formula & symmetry & case & theory & remark & specific surface energy [J m⁻²] \\
\hline
Hf₂Pd & No. 139 & (100) surface, 4.9 Å film & BLYP & doubtful: it includes the strain energy of another functional's geometry & 1.69 \\
PtSn₄ & No. 68 & (001) surface, 12.8 Å film & PBE & doubtful: it includes the strain energy of another functional's geometry & 0.68 \\
GeSiCSn & R3m & (11-20) surface, 9.4 Å film & PET-OMAD-S (machine-learned potential) & - & 1.18 \\
monoclinic silver carbonate & - & (001) surface, 9.8 Å film & PBE & doubtful: it includes the strain energy of another functional's geometry & 0.29 \\